DFT results

the Heusler YCu2In (1 1 0) surface (4.6 Å slab) was studied in DFT (LDA) (remark: doubtful: it includes the strain energy of another functional's geometry), where its surface energy γ equals 1.66 J/m2.